First-principles data

MgAg6Ga8 (R-3) by r²SCAN -> unscreened plasma frequency 5.43 eV, Fermi velocity vF (rms) 8.33 ×10⁵ m/s, λ × ρ0 14.6 ×10⁻¹⁶ Ω m², ωp,min 4.49 eV, Drude plasma energy (maximum over directions) 5.84 eV, best-axis ρλ 12.7 ×10⁻¹⁶ Ω m²